| Compound | Case | Functional | Remark | Energy threshold for recoil-induced ejection (E_thr) [eV] | Recoil-threshold to frozen-atom-removal energy ratio |
|---|---|---|---|---|---|
| hydroxylated monoclinic HfO2(001), with 7.6 bridging OH per nm², then modified (added HCl: 5.7 per nm²) | recoil ejection of H2O from the surface, H₂O recoiling as a unit along the outward normal, bound to the surface by 1 O–Hf bond, its O initially 1.14 Å below the uppermost atom, 1.06 nm² supercell at 0 K | r2SCAN molecular dynamics | not checked against measurements; may be off, as the trajectory didn't conserve energy well; the threshold for a recoil of one of its atoms alone could be quite different | 1.91 | 0.95 |